First-principles data

GGA-PBEsol run on As₂B₃N (Cmc2₁) finished: mean electronic relative permittivity = 9.384, long-wavelength refractive index (mean over directions) = 3.063
GGA-PBEsol run on AlBGa₂N₄ (Amm2) finished: mean electronic relative permittivity = 5.511, long-wavelength refractive index (mean over directions) = 2.348
LDA run on Al4AsP3 (P-43m) (remark: doubtful) finished: mean electronic relative permittivity = 8.706, long-wavelength refractive index (mean over directions) = 2.951
GGA-PBE run on HfGeZrTiO8 (P2) finished: mean electronic relative permittivity = 4.820, long-wavelength refractive index (mean over directions) = 2.195